First-principles data

tetragonal CuFSrTe [P4/nmm, No. 129] (element: Te) was studied in harmonic phonons in HSE06 (as a correction to r2SCAN's), where its HSE06 frequency of the softest zone-centre optic mode (negative when imaginary) equals 38 cm⁻¹, its ω_max(Γ) (HSE06, no LO-TO splitting) equals 264 cm⁻¹, its lowest phonon frequency at cell-doubling wavevectors (HSE06, negative if imaginary) equals 18 cm⁻¹, its HSE06 imaginary soft-mode frequency (most negative value, 0 if none) equals 0 cm⁻¹, its upper limit of the phonon spectrum calculated with HSE06 equals 349 cm⁻¹ and its average phonon frequency (HSE06) equals 136 cm⁻¹.

Within harmonic phonons in HSE06 (as a correction to r2SCAN's), RbCuS4 [C2/c] (element: Cu) is found to have a HSE06 frequency of the softest zone-centre optic mode (negative when imaginary) of 28 cm⁻¹, an ω_max(Γ) (HSE06, no LO-TO splitting) of 488 cm⁻¹, a lowest phonon frequency at cell-doubling wavevectors (HSE06, negative if imaginary) of -12 cm⁻¹ and an upper limit of the phonon spectrum calculated with HSE06 of 488 cm⁻¹.

Within harmonic phonons in HSE06 (as a correction to r2SCAN's), monoclinic BeO6V2 [C2, No. 5] (element: V) (remark: relaxed again to a volume 8% larger than its try's) is found to have a HSE06 frequency of the softest zone-centre optic mode (negative when imaginary) of 69 cm⁻¹, an ω_max(Γ) (HSE06, no LO-TO splitting) of 1091 cm⁻¹, a lowest phonon frequency at cell-doubling wavevectors (HSE06, negative if imaginary) of 26 cm⁻¹ and an upper limit of the phonon spectrum calculated with HSE06 of 1122 cm⁻¹.

monoclinic PPtSi [P21/c, No. 14] (element: Pt) was studied in harmonic phonons in HSE06 (as a correction to r2SCAN's), where its HSE06 frequency of the softest zone-centre optic mode (negative when imaginary) equals 99 cm⁻¹, its ω_max(Γ) (HSE06, no LO-TO splitting) equals 492 cm⁻¹, its lowest phonon frequency at cell-doubling wavevectors (HSE06, negative if imaginary) equals 65 cm⁻¹, its HSE06 imaginary soft-mode frequency (most negative value, 0 if none) equals 0 cm⁻¹, its upper limit of the phonon spectrum calculated with HSE06 equals 496 cm⁻¹ and its average phonon frequency (HSE06) equals 280 cm⁻¹.

Within harmonic phonons in HSE06 (with PBEsol+U's Born charges), SrIrO3 [Cmcm] (element: Sr) is found to have a HSE06 frequency of the softest zone-centre optic mode (negative when imaginary) of 91 cm⁻¹, an ω_max(Γ) (HSE06, no LO-TO splitting) of 730 cm⁻¹, a lowest phonon frequency at cell-doubling wavevectors (HSE06, negative if imaginary) of -22 cm⁻¹, a HSE06 imaginary soft-mode frequency (most negative value, 0 if none) of -22 cm⁻¹ and an upper limit of the phonon spectrum calculated with HSE06 of 734 cm⁻¹.

Within harmonic phonons in HSE06 (as a correction to r2SCAN's), Pb3Ce4Zr3O20 [Pmm2] (element: Zr) is found to have a HSE06 frequency of the softest zone-centre optic mode (negative when imaginary) of -42 cm⁻¹, an ω_max(Γ) (HSE06, no LO-TO splitting) of 674 cm⁻¹, a lowest phonon frequency at cell-doubling wavevectors (HSE06, negative if imaginary) of -64 cm⁻¹, a HSE06 imaginary soft-mode frequency (most negative value, 0 if none) of -64 cm⁻¹ and an upper limit of the phonon spectrum calculated with HSE06 of 682 cm⁻¹.

Within harmonic phonons in HSE06 (as a correction to r2SCAN's), chalcopyrite N2NaP is found to have a HSE06 frequency of the softest zone-centre optic mode (negative when imaginary) of 149 cm⁻¹, an ω_max(Γ) (HSE06, no LO-TO splitting) of 1138 cm⁻¹, an ω_min of primitive-cell-doubling phonons (HSE06, negative if imaginary) of 95 cm⁻¹, a HSE06 imaginary soft-mode frequency (most negative value, 0 if none) of 0 cm⁻¹, an upper limit of the phonon spectrum calculated with HSE06 of 1223 cm⁻¹ and an average phonon frequency (HSE06) of 520 cm⁻¹.